Simulation summary

wurtzite zinc monoxide (P6$_{3}$mc, hexagonal), vacant Zn site complexed with Ag substituting for Zn, spin state with total moment 0 μB for defect charge -1 and 1 μB for defect charge -2 by HSE (remark: such values missed their lab check) -> emission width at 0 K (electron capture at charge -1) 0.39 eV, emission width at 0 K (hole capture at charge -2) 0.35 eV
diamond cubic elemental silicon (Fd$\bar{3}$m, cubic), substitutional Se complexed with substitutional S, defect charge 0, point group C3v by RPBE at r²SCAN's lattice -> mean distance from S to 3 Si neighbours (for the defect's S, 64-site cell, one k-point) 2.303 Å
an α-In2Se3-type monolayer of Al2S2Se (S-Al-S-Al-Se from the bottom), relaxed from a polar start, fourfold metal below and sixfold above by r²SCAN+rVV10 (remark: not checked against measurements) -> valence band maximum relative to the vacuum above (at Γ) -6.615 eV, conduction band minimum relative to the vacuum above (at M) -5.120 eV
amorphous As2Se3, one N2 molecule, at one cell's bottleneck, centred 2.19 Å from the nearest atom of the undisturbed glass, closest contact N to As 2.99 Å by PBE0-D3(BJ) on r²SCAN+rVV10 geometries (remark: not checked against measurements; a learned potential made the glass; what the saddle joins is unconfirmed; the barrier is only a lower bound for its path) -> barrier to permeation (highest point of the easiest path through the glass, relative to the free gas) 0.86 eV, barrier to diffusion (highest point of the easiest path through the glass, relative to the lowest site) 0.85 eV
clean (010) face of beta-Ga$_{2}$O$_{3}$, etch step CH2F2(g) → CH2F (on 1 O) + F (on 2 Ga), with the surface's O-Ga formed (CH2F2 breaking its C-F bond), computational cell spanning 1.37 nm² in the surface plane by rev-vdW-DF2//r²SCAN+rVV10 (remark: not checked against measurements; the surface is metastable, as it has a lower form) -> activation barrier (from the adsorbed state) 1.07 eV, transition-state energy (relative to the separated reactants) 0.45 eV, reverse barrier 2.57 eV
gas-phase ion-pair formation e⁻ + VCp(OH) → V(OH)⁺ + Cp⁻ + e⁻ by ωB97M-V//ωB97X-D3(BJ) (remark: not checked against measurements; unsure, as CCSD(T) disagrees) -> thermochemical threshold energy at 0 K 9.53 eV
V_O + H near the interface of amorphous SiO$_{2}$ on beta-Ga$_{2}$O$_{3}$($\bar{2}$01), 1.0 Å from interface 1 on the β-Ga$_{2}$O$_{3}$ side by HISS (remark: one site in one model; a nearby site is lower; a lower state of another sort isn't counted; the passivant doesn't stay bonded at the defect; the defect moves or rebonds away from this site; not checked against measurements) -> binding energy (positive if bound) relative to a free H atom (charge +2 before and after) 4.05 eV
cubic molybdenum (Mo) (Im$\bar{3}$m, cubic), Ru randomly substituted for Mo, 12.0 defects per 100 lattice sites, static lattice, directionally averaged by PBEsol + Kubo-Greenwood -> residual resistivity 24.9 μΩ cm, residual resistivity per defect concentration 2.1 μΩ cm per % of sites
MgO (Fm-3m), Al on Mg's site next to Na on Mg's site, charge 0 by r²SCAN -> Bader charge of O (mean over 2 atoms 1.5 Å from the defect's centre) -1.67 e, Bader charge of O (mean over 2 atoms 2.5 Å from the defect's centre) -1.69 e, Bader charge of O (mean over 2 atoms 2.7 Å from the defect's centre) -1.65 e, Bader charge of O (mean over 2 atoms 3.2 Å from the defect's centre) -1.69 e, Bader charge of O (mean over 2 atoms 3.4 Å from the defect's centre) -1.65 e, Bader charge of Mg (mean over 3 atoms 3.9 Å from the defect's centre) 1.67 e
Pt at the coincidence interface of Mo(110) with bcc Ta(110), one solute atom per 0.63 nm², matched at 9:8 surface cells, rotated by 19.5°, Ta strained by 1.1% and 1.1% by GGA-PBEsol (remark: the same calculation in r2SCAN missed its lab check; an idealized interface, with no sites tried inside the Ta; an atom of the conductor has entered the other material) -> Rice-Wang change in the work of separation per solute atom (negative if embrittling) (solute on the Mo fracture surface) -0.61 eV
Re segregated at the Σ5 (310)[001] symmetric tilt grain boundary in fcc Cu, solute on the Cu site 2.7 Å away from the interface plane, boundary area of 0.81 nm² per solute atom by r²SCAN (remark: this method missed its lab check) -> segregation energy from a substitutional site in bulk Cu (negative if bound) -0.12 eV
amorphous mixed oxide of indium, gallium and zinc in the atomic proportions 2:1:3, O atom (bonded to 2 In and 2 Zn; 3.83 Å from the defect) at interstitial H (charge -1; as a hydroxyl; nearest metals Zn at 2.4 Å, Ga at 2.4 Å, Zn at 2.4 Å, Zn at 2.7 Å and Ga at 3.1 Å) by r²SCAN (remark: such values missed their lab check; a learned potential made the glass; it may ionize in a larger cell; metals trap two of the electrons, and in HSE06 such forms are almost never as stable as charge +1; the sign means little, as η is near 1) -> quadrupole coupling C_Q of ¹⁷O 2.60 MHz, field-gradient asymmetry η 0.98
tetragonal titanium trialuminide (Al$_{3}$Ti) (I4/mmm, tetragonal), Cl randomly substituted for Al, tetragonal D022, Al-site defect fraction 8%, equivalent to 6.2 in every 100 lattice sites, static atoms, orientationally averaged by r²SCAN + Kubo-Greenwood on PBEsol geometries -> residual resistivity 166 μΩ cm, residual resistivity per defect concentration 27 μΩ cm per % of sites
α-cristobalite SiO2(101) with 4.9 single silanols per nm², band of the antisymmetric C-H stretch of CH3 bonded to N (the higher in wavenumber of 2 such; 6 modes per cell) at the reacting site after the step La-O-H* + Hf(NMe2)4 → La-O-Hf(NMe2)3* + HNMe2 (earlier: LaCp3 binds at O-H and loses Cp as CpH, then H2O replaces the grafted group's Cp with OH, releasing CpH (twice)), 1.6 nm² cell by rev-vdW-DF2 (remark: not checked against measurements; other bonds also changed, which the equation doesn't show; the product may have lower forms) -> infrared intensity (per cell, field normal to the surface) 16 km/mol
amorphous In-Zn oxide (In:Zn = 5:1), O atom (bonded to 2 In and 1 Zn; to 2 In and 2 Zn without the defect; 1.97 Å from the defect) at an O vacancy (charge +2; the missing O was bonded to 3 In and 1 Zn; nearest metals Zn at 2.1 Å, In at 2.4 Å, In at 2.5 Å, In at 2.6 Å and In at 3.1 Å) by HSE06 on r²SCAN geometries (remark: such values missed their lab check; a learned potential made the glass) -> quadrupole coupling C_Q of ¹⁷O 4.41 MHz
clean (100)-oriented TiN surface, N atom (bonded to 2 C and Sn; N-C 1.44 to 1.45 Å, N-Sn 2.03 Å; one of 2 alike) of intact adsorbed Sn(NMe2)4, coverage 0.86 × 10¹⁴ cm⁻² by r²SCAN ΔSCF on r²SCAN+rVV10 geometries (remark: its lab check passed, but had no case like this; at best metastable, as a reacted form is lower; the hole is probably overscreened in this small cell) -> core-level N 1s binding energy (from the Fermi level, calibrated to one measured line) 399.19 eV, core-level N 1s binding-energy shift (relative to the substrate's own line) 1.97 eV, final-state (screening) part of the N 1s shift (relative to the substrate's own line) 0.82 eV
amorphous mixed oxide of indium, gallium and zinc in the atomic proportions 1:3:2, O atom (bonded to 1 Ga and 2 Zn; to 1 Ga and 3 Zn without the defect; 3.18 Å from the defect) at interstitial H (charge -1; as a hydroxyl; nearest metals Ga at 2.4 Å, Zn at 2.4 Å, In at 2.7 Å, Ga at 3.0 Å and Ga at 3.0 Å) by HSE06 on r²SCAN geometries (remark: such values missed their lab check; a learned potential made the glass; metals trap two of the electrons, and in HSE06 such forms are almost never as stable as charge +1) -> quadrupole coupling C_Q of ¹⁷O 3.82 MHz
Ge(100)-(2×1), with one H on each dimer atom, etch step (*Ge)2(*GeH)GeI + I(g) → (*Ge)(*GeH)GeI2 + *Ge• (I• breaking the Ge-Ge back bond), 1.28 nm² cell by r²SCAN+rVV10 (remark: without the halogen atom's spin-orbit coupling) -> zero-point correction to the adsorption energy before reaction 0.01 eV
amorphous indium gallium oxide with an atomic In:Ga ratio of 1:5, O atom (neighbours Ga at 1.79 Å (which has 4 O), Ga at 1.93 Å (5 O), In at 2.17 Å (6 O)), quench 3, defect-free, rearranged to lower energy, 1 eV broadening, energies calibrated to expt. ZnO peak by r²SCAN with a full core hole (remark: such values missed their lab check; a learned potential made the glass) -> onset of the O K-edge absorption (where the cross-section reaches 0.25 Mb) 532.42 eV, centroid of the O K-edge absorption (over 528 to 548 eV) 538.78 eV, peak energy of the O K-edge absorption (1st of 3 peaks) 534.2 eV, peak energy of the O K-edge absorption (2nd of 3 peaks) 538.0 eV, peak energy of the O K-edge absorption (3rd of 3 peaks) 541.2 eV
Ir(111), with a quarter layer of O in fcc hollows (2×2), band of the skeletal bend at C bonded to three C and Ru (mixed with the Ru-C stretch of CH bonded to two C and Ru; the 4th highest in wavenumber of 4 such; one mode per cell) at the reacting site after the step Ru(EtCp)2 → C14H17Ru* + H* (Ru(EtCp)2 dissociates at a C-H bond of an ethyl's CH3), 1.0 nm² cell by r²SCAN+rVV10 (remark: not checked against measurements; the product may have lower forms) -> infrared intensity (per cell, field normal to the surface) 0.2 km/mol
ZnS (P63mc), cleavage on the (10-10) plane, wurtzite structure, cut between atomic planes 2.20 Å apart, with Zn and S outermost on both sides by r²SCAN+rVV10 on r²SCAN geometries (remark: not checked against measurements) -> relaxed work of separation (both faces together, in the 1×1 cell) 1.271 J/m², rigid work of separation (both faces together, unrelaxed) 2.04 J/m², peak traction (in rigid separation, estimated at r2SCAN's peak opening) 13.8 GPa
bare NiSi(010), in the setting Pnma, whose b is the shortest axis, surface Si atom (bonded to 4 Ni and Si, and to Ta of the adsorbate; 0.1 Å above the adsorbate-free surface's top heavy atom) beside reacted TaF5 (split into F4Ta (on Si) and F (on Si)), coverage 0.89 per nm² by r²SCAN on r²SCAN+rVV10 geometries (remark: the thin slab distorts; the surface is metastable, as it has a lower form; other products may be lower) -> Bader charge of Si (ground state) 0.12 e, Bader charge of Si (with the core hole, counting its charge) -0.70 e
β-Si3N4(0001) with 6.0 NH2 and 6.0 NH per nm², etch step (*N)2(*NH)SiCl + HF(g) → (*N)(*NH)SiClF + *NH (HF breaking the Si-N back bond (to *N)), 1.50 nm² cell by HSE06-D3(BJ)//r²SCAN+rVV10 with a ωB97M-V cluster correction (remark: r2SCAN+rVV10 missed its lab check on barriers; a higher saddle may lie on the way; the saddle covers only a later part of the step; the saddle covers only part of the step) -> reverse barrier 0.72 eV
O vacancy near the interface of SiO$_{2}$ on Si-strained Si$_{0.75}$Ge$_{0.25}$(001), 0.9 Å into the Si0.75Ge0.25 from interface 1, total charge 0, reaction: among the atoms of Si-Si + NH3, a step that breaks N-H and forms Si-H by HISS + transition-state theory with a kT/h prefactor (remark: one path at one site in one model; a more direct path may be much lower; not checked against measurements) -> log10 of the zero-point-corrected forward rate per second (at 125 °C) 9.8, log10 of the zero-point-corrected forward rate per second (at 400 °C) 11.3, log10 of the zero-point-corrected reverse rate per second (at 125 °C) 1.3, log10 of the zero-point-corrected reverse rate per second (at 400 °C) 6.3
additional B atom in a-Al$_{60}$Ti$_{40}$, mean of the per-cell values by r²SCAN on a learned potential's geometries (remark: a learned potential made the glass) -> mean hop length along the easiest endless path 1.9 Å
Ru (isolated adatom) on HfO$_{2}$ (monoclinic, bare ($\bar{1}$11) face) by r²SCAN+rVV10 (remark: this method missed its lab check on metal adatoms; the adatom is metastable, as it's lower once it enters or rearranges the surface) -> adsorption energy from the free atom (negative if bound) -2.915 eV
clean monoclinic ZrO$_{2}$($\bar{1}$11) substrate after GaCl$_{3}$ adsorption, molecularly adsorbed at 0.75 per nm² by r²SCAN+rVV10 -> net Bader charge on the adsorbate -0.12 e, vacuum level shift on adsorption 0.64 eV
the aqueous half-reaction [Cu(H2PO4)2(H2O)4] + e⁻ ⇌ [Cu(H2PO4)2(H2O)]⁻ + 3 H2O, ligand, in any protonation state: phosphate by LC-ωPBE-D3(BJ)/SMD//B3LYP-D4 with no outer waters and a literature proton hydration energy (remark: the same calculation in ωB97M-V/SMD missed its lab check; the method's mean absolute error on like measurements is 0.44 V) -> standard reduction potential vs SHE 0.54 V
In at the coincidence interface of Rh(111) with O-terminated α-quartz SiO2(0001), most stable site, one solute atom per 0.81 nm², matched at 13:4 surface cells, rotated by 13.9°, SiO2 strained by -1.5% and -1.5% by r²SCAN (remark: an idealized interface, with no sites tried inside the SiO2) -> shortest In-O distance from the solute 2.18 Å, shortest In-Rh distance from the solute 2.70 Å, Bader charge of the In solute 1.13 e, Voronoi volume of the In solute 15.3 Å³
WS2, recoiling S atom, 2H polytype, bonded to 3 W, 150-atom cell at 0 K, at r2SCAN+rVV10's lattice, kicked along [-0.18 -0.82 1 0.12], 50° from pointing at a bonded neighbour, on a line that passes 0.8 Å from the W atom 3.9 Å ahead, one trajectory after a recoil of 11.9 eV by PBEsol on r²SCAN geometries (remark: not checked against measurements) -> energy stored in the relaxed damage 5.75 eV
hexagonal tantalum disilicide (TaSi$_{2}$) (P6$_{2}$22, hexagonal), Sc diffusion via vacancies, replacing tantalum, with a tantalum-site vacancy as its partner by PBEsol on r²SCAN geometries (remark: the same calculation in r2SCAN missed its lab check; an upper bound) -> activation energy of diffusion at a fixed vacancy concentration 5.62 eV
gaseous Cd(C17H29)2 (C17H29 has SMILES CC(C)(C)c1cc(C(C)(C)C)[c-](C(C)(C)C)c1), from the solid, SG P21/c, 2 formula units in the primitive cell by rev-vdW-DF2 -> dipole moment 0.33 D, mean Cd-C bond length 2.220 Å